Calculations on crystalline AgAl/a-Al₂O₃, interfacial oxygen 2 nm⁻² with r²SCAN with HSE06 band edges (remark: a learned potential made the glass; doubtful) yield a hole barrier height of 4.48 eV.
Calculations on cubic scandium arsenide (100) on perovskite yttrium scandate (001) with r²SCAN+rVV10 yield a smallest cross-interface atomic separation of 2.03 Å and an interface dipole of 0.66 eV.
Calculations on hexagonal scandium diboride (0001) on top of rhombohedral indium monoselenide (0001) with r²SCAN+rVV10 with HSE06 band edges (remark: this method failed a lab check: a barrier's change between two metals on one substrate) yield an electron barrier height of 0.75 eV and a hole barrier height of 0.38 eV.
With r²SCAN+rVV10, we obtain for Pm-3m PrCd(100) on Ia-3 Mg3P2(100) a smallest cross-interface atomic separation of 2.83 Å and an interface dipole of -1.13 eV.
Calculations on hexagonal silicon nitride (0001) on fcc palladium(111) with r²SCAN+rVV10 (remark: an idealized interface; this method failed its lab check) yield a relaxed-ion inverse interface capacitance of -1.0 m²/F and a relaxed-ion EOT penalty of -0.3 Å.
With r²SCAN+rVV10 with HSE06 band edges, we obtain for tetragonal cadmium silicon arsenide (101) with an orthorhombic MgTe₂O₅(110) overlayer a VBO (MgTe₂O₅ relative to CdSiAs₂) of -1.56 eV and a CBO (MgTe₂O₅ relative to CdSiAs₂) of 0.26 eV.
Calculations on hexagonal molybdenum disulfide (0001) with a trigonal zirconium diselenide (0001) overlayer with r²SCAN+rVV10 with HSE06 band edges yield a VBO (ZrSe₂ relative to MoS₂) of 0.01 eV and a CBO (ZrSe₂ relative to MoS₂) of -0.59 eV.
With r²SCAN+rVV10, we obtain for tetragonal titanium aluminide (110) on cubic indium antimonide (100) (remark: this method failed a lab check: work of separation) a work of interfacial separation of 1.68 J m-2.